First-principles data

According to PBEsol, a neutral oxygen vacancy defect (site 3 of 4) in orthorhombic LaTi2AlO6 [Pmc21, No. 26] (cell size N_atoms = 40) has an electronic DOS in a window of about ±0.4 eV centered on the Fermi energy of 0.490 states/eV per atom.